Compound, Symmetry, Case, Method, Remark, Result
ZnInGaO4, R3m, "Ca on In's site, ordered model, charge -1, no free-carrier scattering, averaged over directions", r2SCAN + T-matrix and Boltzmann transport, "this method missed its lab check on dopants that give free carriers; the defect's scattering is probably a little low; the real, disordered material conducts heat much less well", "κL at 300 K with 1 × 10¹⁷ defects/cm³ 24.8 W/(m K); lattice component of the thermal conductivity at 300 K with 1 × 10¹⁸ defects per cm³ 24.7 W/(m K); κph (T = 300 K, n_def = 1 × 10¹⁹ cm⁻³) 24.5 W/(m K); κ_latt(300 K) at a defect concentration of 1×10²⁰ cm⁻³ 23.0 W/(m K); κL at 300 K with 1 × 10²¹ defects/cm³ 16.4 W/(m K)"
"fully dehydroxylated, siloxane-bridged α-quartz SiO2(0001) following uptake of 1.4 HF/nm² on the clean surface", -, 1.44 nm² surface cell, r2SCAN+rVV10, "a rebuilt layer, which a real surface needn't reach; from a provisional projection", "avg. ICOHP (O–Si back bonds, intact), before modification, surface O binding 1 added H -8.95 eV; post-modification mean ICOHP of surviving back bonds to Si at surface O bonded to 1 added H -9.45 eV"